Calculated properties

At the HSE06 level, Mn2SiO4 (Pnma) shows a formation energy of -2.40 eV/atom. When it is measured, the formation enthalpy is -1730.5 kJ/mol (298 K).

At the HSE06 level, hexagonal Li₂O₂ shows a formation energy of -1.43 eV/atom. In the lab, it shows a formation enthalpy of -151.7 kcal/mol, or -1.645 eV/atom (298 K).

According to r2SCAN, orthorhombic Na₂Mo₂O₇ (Cmce) has a formation energy of -2.21 eV/atom. Experiment gives it a formation enthalpy of -2.1153 eV/atom (298 K).

According to r2SCAN+U, trigonal NiAsO₃ (P3̄1m) has a formation energy of -1.31 eV/atom.

At the r2SCAN+rVV10 level, trigonal SnTe₅ (P3̄m1) shows a formation energy of -0.03 eV/atom.

At the r2SCAN level, monoclinic Sc₂V₂C₃ (C2/m) shows a formation energy of -0.67 eV/atom.

According to r2SCAN+rVV10, trigonal Ge₃TeSe₂ (P3̄m1) has a formation energy of -0.16 eV/atom.

According to r2SCAN+rVV10, monoclinic Sn₅Se₆ (C2/m) has a formation energy of -0.43 eV/atom.